Calculated properties

amorphous InGaZnO₄ cooled from the melt at 3 K/ps, O atom (bonded to 3 In at 2.07 to 2.18 Å), defect-free, quenched sample 2 | r²SCAN with semicore states (remark: such values missed their lab check; a learned potential made the glass) | C_Q(¹⁷O) 5.25 MHz
amorphous mixed oxide of indium, gallium and zinc in the atomic proportions 3:2:1, O atom (bonded to 3 In; 3.89 Å from the defect) at interstitial H (charge +1; as a hydroxyl; nearest metals In at 2.4 Å, In at 2.6 Å, Ga at 2.6 Å, Ga at 2.6 Å and Zn at 2.7 Å) | LAK on r²SCAN geometries (remark: such values missed their lab check; a learned potential made the glass) | C_Q(¹⁷O) 4.23 MHz
amorphous In-Ga-Zn oxide (In:Ga:Zn = 1:3:2), O atom (bonded to 2 Ga and 1 Zn at 1.85 to 1.92 Å) (the highest in coupling of 3 such), defect-free, quenched sample 7 | DFT (r2SCAN) (remark: such values missed their lab check; a learned potential made the glass) | C_Q(¹⁷O) 5.75 MHz | EFG tensor asymmetry 0.22
a-Ga-Zn-O (cation ratio Ga:Zn = 5:1), O atom (bonded to 3 Ga at 1.81 to 1.93 Å), defect-free, quenched sample 1 | LAK on r²SCAN geometries (remark: such values missed their lab check; a learned potential made the glass) | C_Q(¹⁷O) 5.56 MHz
amorphous In-Zn oxide (In:Zn = 1:1), O atom (bonded to 3 In; 2.83 Å from the defect) at interstitial H (charge -1; as a hydroxyl; nearest metals Zn at 2.4 Å, Zn at 2.5 Å, In at 2.5 Å, In at 2.6 Å and In at 2.7 Å) | LAK on r²SCAN geometries (remark: such values missed their lab check; a learned potential made the glass; it may ionize in a larger cell; metals trap two of the electrons, and in HSE06 such forms are almost never as stable as charge +1; includes a lasting rearrangement of the glass) | C_Q(¹⁷O) 4.16 MHz
a-In-Zn-O (cation ratio In:Zn = 1:3), O atom (bonded to 1 In and 3 Zn; 3.01 Å from the defect) at an O vacancy holding two H (charge +2; as one H on metal and a hydroxyl; the missing O was bonded to 2 In and 2 Zn; nearest metals Zn at 1.8 Å, Zn at 2.3 Å, In at 2.5 Å, In at 2.6 Å and Zn at 2.8 Å) | LAK on r²SCAN geometries (remark: such values missed their lab check; a learned potential made the glass; the sign means little, as η is near 1) | C_Q(¹⁷O) -1.98 MHz
amorphous In-Ga-Zn oxide (In:Ga:Zn = 2:2:1), O atom (bonded to 1 In, 2 Ga and 1 Zn at 1.92 to 2.26 Å), defect-free, quenched sample 2 | r²SCAN with semicore states (remark: such values missed their lab check; a learned potential made the glass) | C_Q(¹⁷O) -2.53 MHz
amorphous mixed oxide of indium, gallium and zinc in the atomic proportions 2:1:2, O atom (bonded to 2 In and 1 Ga at 1.88 to 2.12 Å), defect-free, quenched sample 2 | LAK on r²SCAN geometries (remark: such values missed their lab check; a learned potential made the glass) | C_Q(¹⁷O) 4.86 MHz
am-Ga₂O₃, O atom (bonded to 3 Ga; 3.02 Å from the defect) at interstitial H (charge -1; as H on metal; nearest metals Ga at 1.5 Å, Ga at 2.7 Å, Ga at 2.9 Å, Ga at 3.1 Å and Ga at 3.4 Å) | HSE06 on r²SCAN geometries (remark: such values missed their lab check; a learned potential made the glass; usually not the lowest form at this charge) | C_Q(¹⁷O) 5.25 MHz
amorphous mixed oxide of indium, gallium and zinc in the atomic proportions 5:1:3, O atom (bonded to 3 In and 1 Zn; 3.28 Å from the defect) at interstitial H (charge +1; as a hydroxyl; nearest metals In at 2.3 Å, In at 2.5 Å, In at 2.6 Å, Ga at 2.6 Å and In at 3.2 Å) | DFT (r2SCAN) (remark: such values missed their lab check; a learned potential made the glass) | C_Q(¹⁷O) -1.55 MHz | EFG tensor asymmetry 0.77
a-In-Ga-O (cation ratio In:Ga = 2:1), O atom (bonded to 1 In and 2 Ga; 2.73 Å from the defect) at an O vacancy holding one H (charge +1; as H on metal; the missing O was bonded to 1 In and 2 Ga; nearest metals Ga at 2.1 Å, Ga at 2.5 Å, In at 3.1 Å, Ga at 3.2 Å and Ga at 3.6 Å) | DFT (r2SCAN) (remark: such values missed their lab check; a learned potential made the glass) | C_Q(¹⁷O) 4.53 MHz | EFG tensor asymmetry 0.44
amorphous In-Ga-Zn oxide (In:Ga:Zn = 4:2:3), O atom (bonded to 2 In and 1 Zn; 2.98 Å from the defect) at interstitial H (charge -1; as a hydroxyl; nearest metals In at 2.3 Å, Zn at 2.5 Å, In at 2.6 Å, Zn at 2.8 Å and In at 2.9 Å) | LAK on r²SCAN geometries (remark: such values missed their lab check; a learned potential made the glass; metals trap two of the electrons, and in HSE06 such forms are almost never as stable as charge +1; includes a lasting rearrangement of the glass) | C_Q(¹⁷O) 5.16 MHz
amorphous mixed oxide of indium, gallium and zinc in the atomic proportions 4:1:1, O atom (bonded to 2 In and 1 Zn at 1.99 to 2.09 Å), defect-free, quenched sample 3 | LAK on r²SCAN geometries (remark: such values missed their lab check; a learned potential made the glass) | C_Q(¹⁷O) 5.16 MHz
amorphous Ga-Zn oxide (Ga:Zn = 1:1), O atom (bonded to 1 Ga and 2 Zn; 3.50 Å from the defect) at an O vacancy (charge +2; the missing O was bonded to 1 Ga and 3 Zn; nearest metals Ga at 2.1 Å, Zn at 2.2 Å, Zn at 2.2 Å, Zn at 2.2 Å and Ga at 3.0 Å) | DFT (r2SCAN) (remark: such values missed their lab check; a learned potential made the glass; includes a lasting rearrangement of the glass; the sign means little, as η is near 1) | C_Q(¹⁷O) 5.50 MHz | EFG tensor asymmetry 0.95
amorphous mixed oxide of indium, gallium and zinc in the atomic proportions 1:1:2, O atom (bonded to 3 In and 1 Zn at 2.12 to 2.21 Å), defect-free, quenched sample 6 | HSE06 on r²SCAN geometries (remark: such values missed their lab check; a learned potential made the glass) | C_Q(¹⁷O) 2.82 MHz
amorphous mixed oxide of indium, gallium and zinc in the atomic proportions 1:1:4, O atom (bonded to 1 In and 3 Zn; 3.53 Å from the defect) at interstitial H (charge -1; as H on metal; nearest metals Zn at 1.7 Å, In at 2.0 Å, Zn at 2.4 Å, Zn at 3.1 Å and Ga at 3.3 Å) | HSE06 on r²SCAN geometries (remark: such values missed their lab check; a learned potential made the glass; usually not the lowest form at this charge) | C_Q(¹⁷O) 1.89 MHz
amorphous In-Ga-Zn oxide (In:Ga:Zn = 3:1:2), O atom (bonded to 1 In and 2 Ga; to 1 In and 3 Ga without the defect; 2.21 Å from the defect) at an O vacancy holding one H (charge +1; as H on metal; the missing O was bonded to 2 In and 1 Ga; nearest metals In at 2.0 Å, In at 2.4 Å, Ga at 2.4 Å, Ga at 3.2 Å and Zn at 3.5 Å) | DFT (r2SCAN) (remark: such values missed their lab check; a learned potential made the glass) | C_Q(¹⁷O) 3.43 MHz | EFG tensor asymmetry 0.83
amorphous mixed oxide of indium, gallium and zinc in the atomic proportions 1:4:1, O atom (bonded to 2 In, 1 Ga and 1 Zn at 1.87 to 2.31 Å), defect-free, quenched sample 2 | r²SCAN with semicore states (remark: such values missed their lab check; a learned potential made the glass; the sign means little, as η is near 1) | C_Q(¹⁷O) -2.34 MHz
a-In-Ga-O (cation ratio In:Ga = 1:5), O atom (bonded to 2 In and 1 Ga at 1.80 to 2.13 Å), defect-free, quenched sample 2 | LAK on r²SCAN geometries (remark: such values missed their lab check; a learned potential made the glass) | C_Q(¹⁷O) 5.47 MHz
amorphous In-Ga-Zn oxide (In:Ga:Zn = 1:3:6), O atom (bonded to 1 Ga and 2 Zn at 1.80 to 2.13 Å), defect-free, quenched sample 2 | LAK on r²SCAN geometries (remark: such values missed their lab check; a learned potential made the glass) | C_Q(¹⁷O) 3.48 MHz
amorphous mixed oxide of indium, gallium and zinc in the atomic proportions 1:2:1, O atom (bonded to 1 In and 2 Ga; 3.61 Å from the defect) at interstitial H (charge +1; as a hydroxyl; nearest metals Ga at 2.4 Å, Zn at 2.7 Å, In at 2.7 Å, Ga at 2.8 Å and In at 3.0 Å) | HSE06 on r²SCAN geometries (remark: such values missed their lab check; a learned potential made the glass) | C_Q(¹⁷O) 6.12 MHz
amorphous In-Ga oxide (In:Ga = 3:1), O atom (bonded to 3 In; 3.21 Å from the defect) at interstitial H (charge -1; as a hydroxyl; nearest metals In at 2.6 Å, In at 2.7 Å, In at 2.8 Å, In at 2.9 Å and In at 3.1 Å) | LAK on r²SCAN geometries (remark: such values missed their lab check; a learned potential made the glass; it may ionize in a larger cell; metals trap two of the electrons, and in HSE06 such forms are almost never as stable as charge +1) | C_Q(¹⁷O) 4.90 MHz